formula, symmetry, case, method, remark, result
tetragonal Ag4Al3La2Si, P-4m2, -, HSE06, doubtful, DOS within ~0.2 eV of E_F 0.488 states/eV per atom
tetragonal CoPd2Zn, P4mm, -, LDA, -, DOS within ~0.2 eV of E_F 0.853 states/eV per atom; average v_F 3.005 10⁵ m/s; degree of spin polarisation around E_F -57.34 %; largest atomic spin magnetic moment 1.497 μB; MAE per atom (> 0 for easy axis) 0.093 meV/atom; uniaxial magnetocrystalline anisotropy constant K_u (positive for easy axis) 1.174 MJ/m³
trigonal Al2Hf2Ni3Pd, P3m1, -, HSE06, -, DOS within ~0.2 eV of E_F 0.443 states/eV per atom
orthorhombic PSc2Se, Pmmn, (001)-plane biaxial strain: -0.75%, r2SCAN+SOC, -, DOS within ~0.2 eV of E_F 0.322 states/eV per atom
tetragonal B2Mo2Ta, P4/mbm, "(001) in-plane biaxial strain of +2.4%, no out-of-plane cell relaxation", HSE06, -, DOS within ~0.2 eV of E_F 0.415 states/eV per atom; strain energy E_s 29.93 meV/atom; average in-plane stress (tensile positive) 16.33 GPa
orthorhombic ReSe4Zr, Cmmm, -, r2SCAN+rVV10, -, DOS within ~0.2 eV of E_F 0.495 states/eV per atom; degree of spin polarisation around E_F -6.89 %; largest atomic spin magnetic moment 1.497 μB
hexagonal AgCo7, P-6m2, -, PBEsol, -, DOS within ~0.2 eV of E_F 0.731 states/eV per atom; degree of spin polarisation around E_F -57.53 %; largest atomic spin magnetic moment 1.690 μB
hexagonal PtSe2, P63/mmc, -, SCAN, -, DOS within ~0.2 eV of E_F 0.539 states/eV per atom
monoclinic IrMoNi, P21/m, (001)-plane biaxial strain: -1%, HSE06, -, DOS within ~0.2 eV of E_F 0.540 states/eV per atom; strain energy E_s 3.878 meV/atom; average in-plane stress (tensile positive) -4.560 GPa
A15 Nb3Si, Pm-3n, +2.4% uniaxial strain along [001], sX-LDA, -, DOS within ~0.2 eV of E_F 0.943 states/eV per atom
trigonal C4NbSiTa2, P3m1, -, r2SCAN, -, DOS within ~0.2 eV of E_F 0.283 states/eV per atom; Voigt–Reuss–Hill shear modulus 87.95 GPa; VRH Young's modulus 231.9 GPa; stiffness matrix element C11 353.1 GPa; stiffness matrix element C12 129.2 GPa; stiffness matrix element C13 150.4 GPa
tetragonal Se4SiY5, I4/m, -, r2SCAN, -, DOS within ~0.2 eV of E_F 0.420 states/eV per atom
rhombohedral Ag5Ti2, R-3m, -, PBEsol, -, DOS within ~0.2 eV of E_F 0.576 states/eV per atom
tetragonal Ce3La3MgSn, P-4m2, (110)-plane biaxial strain: +3%, PBEsol, -, DOS within ~0.2 eV of E_F 3.014 states/eV per atom; degree of spin polarisation around E_F 43.81 %; largest atomic spin magnetic moment 0.881 μB; strain energy E_s 13.11 meV/atom; average in-plane stress (tensile positive) 2.426 GPa
A15 PtV3, -, (001)-plane biaxial strain: +2%, MS-PBEl, -, DOS within ~0.2 eV of E_F 1.373 states/eV per atom
orthorhombic AgCuGa3Ni3, Pmm2, at 4 GPa, LDA, -, DOS within ~0.2 eV of E_F 0.475 states/eV per atom
Mg3Cu2O5, Immm, -, r2SCAN, -, DOS within ~0.2 eV of E_F 0.209 states/eV per atom
orthorhombic Co3Ga, Cmcm, lattice parameters set to Co3Si values, LDA, -, DOS within ~0.2 eV of E_F 0.967 states/eV per atom; degree of spin polarisation around E_F -58.99 %; largest atomic spin magnetic moment 1.556 μB
tetragonal AlCr8, I4/mmm, "uniaxially strained by +1% along [001], zero transverse strain", r2SCAN, -, DOS within ~0.2 eV of E_F 0.712 states/eV per atom; σ_uniaxial (tensile > 0) 4.788 GPa
orthorhombic Ir2MgPb2, Pmmn, -, HSE06, -, DOS within ~0.2 eV of E_F 0.344 states/eV per atom
Sr2Mo2CP2, C2/m, -1% biaxial strain in the (100) plane, r2SCAN, -, DOS within ~0.2 eV of E_F 0.625 states/eV per atom; strain energy E_s 1.654 meV/atom; average in-plane stress (tensile positive) -1.261 GPa
rhombohedral Fe3Si2, R-3m, (0001)-plane biaxial strain: -2.25%, AM05, -, DOS within ~0.2 eV of E_F 0.721 states/eV per atom; degree of spin polarisation around E_F -48.65 %; largest atomic spin magnetic moment 1.556 μB
monoclinic AsCdP, C2, at 1 GPa, PBEsol, -, DOS within ~0.2 eV of E_F 0.313 states/eV per atom
monoclinic Au2Bi2SbSn, Cm, at 4 GPa, r2SCAN, "doubtful: the k-mesh, or the interpolation on it, may be too coarse", DOS within ~0.2 eV of E_F 0.330 states/eV per atom